{"formula": "F-covered α-cristobalite SiO2(101), 4.9 F per nm²", "case": "ligand transfer F* + AlCl(CH3)2 → CH3* + AlFCl(CH3), which hands CH3 to a top Si atom (originally bonded to 3 O and 1 F), 1.63 nm² surface cell", "xc": "r2SCAN+rVV10", "Bader charge of the reacting Si atom at the transition state [e]": 3.31, "Bader charge of the reacting F atom at the transition state [e]": -0.92, "Bader charge of the reacting Al atom at the transition state [e]": 2.46, "Bader charge of the reacting C atom at the transition state [e]": -0.86}
{"formula": "clean monoclinic HfO2(-111) surface", "case": "one impact of a neutral 15 eV Ar atom, incident along the normal, aimed at a point 0.1 Å from the middle of the widest gap between the top atoms, on a line that passes 0.30 Å from O 2.0 Å below the top and 1.78 Å from Hf 1.5 Å below the top, slab at 0 K, at the moment of the greatest force on the projectile", "xc": "DFT-r2SCAN", "remark": "not checked against measurements; one trajectory, not a mean", "potential energy (relative to the slab at rest and the projectile far away) [eV]": 10.24}
{"formula": "a-InGaO (In:Ga = 2:1)", "case": "Ga atom (bonded to 4 O; 3.46 Å from the defect) at an O vacancy (charge 0; the missing O was bonded to 2 In and 1 Ga; nearest metals In at 1.5 Å, In at 1.8 Å, Ga at 1.9 Å, Ga at 3.5 Å and In at 3.6 Å)", "xc": "DFT-r2SCAN", "remark": "not checked against measurements; a learned potential made the glass; with the core hole its sign may differ", "initial-state Ga 1s binding-energy shift (relative to its element's mean in the defect-free film) [eV]": -0.18, "initial-state Ga 1s binding-energy shift (relative to the same atom without the defect) [eV]": -0.02}
{"formula": "ferroelectric LiNbO3", "case": "point defect Ga_Nb", "xc": "DFT-HSE06", "distance from the Ga atom to its nearest neighbour, O (charge +4) [Å]": 1.86, "displacement of the Ga atom from the lattice site (charge +4) [Å]": 2.32, "distance from the Ga atom to its nearest neighbour, O (charge +3) [Å]": 1.78, "displacement of the Ga atom from the lattice site (charge +3) [Å]": 1.00, "distance from the Ga atom to its nearest neighbour, O (charge +2) [Å]": 1.80, "displacement of the Ga atom from the lattice site (charge +2) [Å]": 0.73}